Calculated properties

compound; symmetry; case; functional; remark; result
Np; P4/nmm; -; revTPSS; doubtful; avg. Fermi velocity v_F 2.150 10⁵ m/s
MoZr2Cd; P4/mmm; -; PBEsol+SOC; doubtful; avg. Fermi velocity v_F 3.449 10⁵ m/s
Pt3Nb; I4/mmm; (001) biaxial strain, ε = -1.2%; LDA; -; avg. Fermi velocity v_F 4.757 10⁵ m/s
hcp Mn; P63/mmc; at 10 GPa, started as hcp; WC; doubtful; avg. Fermi velocity v_F 3.070 10⁵ m/s
CsDyO2; R-3m; -; r²SCAN; -; "avg. Fermi velocity v_F 0.529 10⁵ m/s; spin polarization near the Fermi level -100 %; largest local magnetic moment (spin contribution) 4.809 μ_B"
Al2MnV; P4/mmm; -; r²SCAN; doubtful; "avg. Fermi velocity v_F 3.813 10⁵ m/s; VRH shear modulus G 87.02 GPa; Young's modulus E in the Hill approximation 212.3 GPa; single-crystal elastic constant C11 303.9 GPa; single-crystal elastic constant C12 11.86 GPa; single-crystal elastic constant C13 74.49 GPa"
Sn2Ba; P6/mmm; -; r²SCAN; doubtful; avg. Fermi velocity v_F 5.997 10⁵ m/s
V2C; P-3m1; -; MN15-L; doubtful; avg. Fermi velocity v_F 2.439 10⁵ m/s